{"compound": "Ba3Si2N2", "space_group": "No. 11", "method": "r2SCAN+rVV10", "small-sphere absorption in water over the 400–700 nm range [μm²/μm³]": 12, "small-sphere absorption in water over the 700–1350 nm range [μm²/μm³]": 4.4}
{"compound": "Hf2AuZn2", "space_group": "No. 127", "method": "r2SCAN", "small-sphere absorption in water over the 400–700 nm range [μm²/μm³]": 15, "small-sphere absorption in water over the 700–1350 nm range [μm²/μm³]": 6.0}
{"compound": "CaCo4Sn6", "space_group": "No. 121", "method": "r2SCAN", "small-sphere absorption in water over the 400–700 nm range [μm²/μm³]": 9.2, "small-sphere absorption in water over the 700–1350 nm range [μm²/μm³]": 3.0}
{"compound": "AuSnTe", "space_group": "No. 29", "method": "r2SCAN+rVV10", "small-sphere absorption in water over the 400–700 nm range [μm²/μm³]": 11, "small-sphere absorption in water over the 700–1350 nm range [μm²/μm³]": 4.6}